Calculated properties

We ran vdW-DF2 on TaFeN4 in P21212 (on the lattice of FeRuN4) and found that its theoretical band gap is 0.00 eV.
When tetragonal Co2 Hf1 Si2 in I4/mmm (+2% axial strain in the [110] direction) is calculated with r2SCAN, the theoretical band gap is 0.00 eV.
When tetragonal Ni1 P2 Si1 in P-4m2 ((001) biaxial strain, ε = -1%) is calculated with HSE06, the theoretical band gap is 0.00 eV.
We ran PBEsol on monoclinic ordered InP₀.₅As₀.₅ in Pm ((100) biaxial strain, ε = +1.5%) and found that its theoretical band gap is 0.00 eV.
When monoclinic C₆H₆BFO₂ in P2₁/c ((010) biaxial strain, ε = +1%) is calculated with RS-DDH, the theoretical band gap is 6.60 eV.
When unstrained Fe (gamma, Fm-3m) is measured, the band gap is 0 eV (metallic, no gap). We ran LDA on γ-Fe (-1.5% axial strain in the [110] direction) and found that its theoretical band gap is 0.00 eV.
When Ag2CrO2 in P-3m1 (spins up-up-down) is calculated with HSE12s, the theoretical band gap is 0.00 eV.
When triclinic C7 Cr3 Mo3 N5 W6 in P1 is calculated with PBEsol, the theoretical band gap is 0.00 eV.
When hexagonal Cu2 Ge1 in P-62m is calculated with PBEsol, the theoretical band gap is 0.00 eV.
When Co2PdGeSi2 in P4/mmm (at 6 GPa) is calculated with PBEsol+SOC, the theoretical band gap is 0.00 eV.
When cubic Fe1 Zn6 in Fm-3m (+3% (111) biaxial strain, out-of-plane dimension fixed) is calculated with PBEsol, the theoretical band gap is 0.00 eV.
When Ca2La2Pd2CuAg in Cm (at 1 GPa) is calculated with HSE06, the theoretical band gap is 0.00 eV.